Simulation summary

the first transition state in the aqueous cleavage of the Ge-O bond of Ge(OH)3-OH by OH⁻ (3 further explicit waters, etchant at 1 mol/L, associative path; at this point: Ge-O forms and H transfer) was studied in B3LYP-D4/C-PCM, where its internuclear distance of the scissile Ge–O bond to the leaving group equals 1.801 Å, its magnitude of the imaginary wavenumber equals 84 cm-1, its forming Ge–O bond distance equals 2.229 Å and its angle between the forming bond and the leaving-group bond equals 82 degrees. Within B3LYP-D4/C-PCM, the second transition state in the aqueous cleavage of the Ge-O bond of GeH(GeH3)2-OH (a cluster model of germanium) by F⁻ (3 further explicit waters, etchant at 1 mol/L, associative path; at this point: Ge-O breaks and 2 H transfers) is found to have an internuclear distance of the scissile Ge–O bond to the leaving group of 2.556 Å and a magnitude of the imaginary wavenumber of 821 cm-1.